First-principles data

compound  symmetry  functional  resistivity times mean free path along worst axis [×10⁻¹⁶ Ω m²]
Y$_8$CAs$_3$S$_3$  R$\bar{3}$m  r²SCAN  30.0
FeCuZn6  P4/mmm  r²SCAN  28.9
La3PTe2  C2/m  r²SCAN+rVV10  33.4
BaAuBi  P6$_3$/mmc  r²SCAN+rVV10  818
Ca$_6$Pd$_3$Ag  P2$_1$/m  r²SCAN  36.9
MgAu$_2$In  Pm  r²SCAN  12.4
Ba$_2$In$_3$Ga$_5$  P$\bar{4}$m2  r²SCAN  49.2
HoMn$_6$Ge$_6$  P6/mmm  r²SCAN  92.7